According to spline MEAM (force field), bcc Mo(001) (4.7 Å thick) has a surface energy of 2.9 J/m2. In the lab, Mo (bcc, Im-3m) shows a mean surface energy of 2.2 J/m².
At the PET-OMat-S (machine-learned potential) level, wurtzite AlP(10-10) (16.7 Å thick) shows a surface energy of 0.8 J/m2.
According to GGA-PBE, TiTaRu2(110) (Fm-3m, no. 225) (8.8 Å thick) (remark: doubtful: it includes the strain energy of another functional's geometry) has a surface energy of 2.2 J/m2.
At the PET-OMat-S (machine-learned potential) level, WC-type TaC(11-20) (9.1 Å thick) shows a surface energy of 2.3 J/m2. Experimentally, TaC (phase not stated) has a mean surface energy of 1.29 J/m² (1373 K).